Computed values

Task: estimate the HISS result for an O vacancy near the interface of GeO2 on Ge(001) (3.5 Å into the amorphous GeO2 from interface 2, at a site bonded to 2 Ge) (remark: one site in one model; one charge is only metastable; the same calculation in HSE06 missed its lab check).
Answer: +2/+1 trap level above the germanium valence band edge -0.42 eV, +2/0 trap level above the germanium valence band edge -0.60 eV, +1/0 trap level above the germanium valence band edge -0.79 eV, 0/-1 trap level above the germanium valence band edge 1.21 eV and -1/-2 trap level above the germanium valence band edge 1.57 eV